First-principles data

Crystal & Space group & Method & Result \\
\hline
tetragonal Ni$_2$SnU$_2$ & No. 127 & DFT (r2SCAN) & number of electrons in occupied 6d states per U atom 2.9; normalized first moment of the occupied U 6d projected density of states about E$_F$ -2.77 eV; number of electrons in occupied 5f states per U atom 2.9; normalized first moment of the occupied U 5f projected density of states about E$_F$ -0.81 eV; number of electrons in occupied 3d states per Ni atom 8.7; normalized first moment of the occupied Ni 3d projected density of states about E$_F$ -2.40 eV \\
Li3Pt2As & I41/amd & DFT (r2SCAN) & interband contribution to ε$_2$ at 3 eV 12; interband contribution to ε$_2$ at 5 eV 5.5 \\
orthorhombic AuCsSe$_2$ & No. 63 & hybrid DFT (HSE06) & computed energy gap 1.7 eV \\
rhombohedral Al$_2$N$_3$Ti$_5$ & No. 166 & DFT (r2SCAN) & K$_0$ 182 GPa \\
Fr2Tl3Pb & C2/c & DFT (r2SCAN) & Bader volume averaged over Fr sites 50.4 Å^3; Bader volume averaged over Tl sites 43.1 Å^3; Bader volume averaged over Pb sites 44.7 Å^3 \\
monoclinic CNa$_2$O$_7$SV & No. 11 & r²SCAN+U & energy above hull (E$_{hull}$) 95 meV/atom; ρ 2.69 g/cm³ \\
orthorhombic Au$_2$CaIn$_4$Sr & No. 38 & DFT (r2SCAN) & formation energy from the elements -0.6 eV per atom \\
K3CdPu2O9 & P-3m1 & DFT (r2SCAN) & formation energy from the elements -2.3 eV per atom \\
BaRuIrSi2 & I-4m2 & DFT (r2SCAN) & cell volume per atom 20 A^3/atom \\
C5H9FN2O3 & P212121 & hybrid DFT (HSE06) & computed energy gap 6.3 eV \\
tetragonal AgCu$_4$Pd$_{15}$ & No. 123 & DFT (r2SCAN) & formation energy from the elements -0.1 eV per atom \\
monoclinic Au$_3$La$_2$Pt$_2$ & No. 12 & DFT (r2SCAN) & elastic constant C$_{11}$ 135 GPa; elastic constant C$_{12}$ 87.2 GPa; elastic constant C$_{13}$ 94.4 GPa; elastic constant C$_{22}$ 134 GPa; elastic constant C$_{23}$ 96.7 GPa; elastic constant C$_{33}$ 133 GPa \\
orthorhombic Co$_2$InLa$_5$ & No. 71 & DFT (r2SCAN) & electronic DOS at the Fermi energy 1.02 per eV per atom \\
La6Al2N & Fm-3m & DFT (r2SCAN) & number of electrons in occupied 2p states per N atom 3.7; normalized first moment of the occupied N 2p projected density of states about E$_F$ -3.92 eV \\
orthorhombic O$_4$PdTe & No. 60 & DFT (r2SCAN) & number of electrons in occupied 2p states per O atom 4.9; mean energy of the filled oxygen 2p states measured from the valence band edge -4.35 eV \\
rhombohedral La$_3$MgS$_8$Y$_3$ & No. 166 & DFT (r2SCAN) & bare conduction-electron plasma energy E$_p$ 4.17 eV; lowest volume plasmon energy E$_p$ 1.92 eV; above-plasmon transparency window width 0.00 eV; opaque-surface solar absorptance α$_{sol}$ 57 %; daylight transmission at 10 nm thickness 80 %; spectral extent of optical hyperbolicity 0.00 eV \\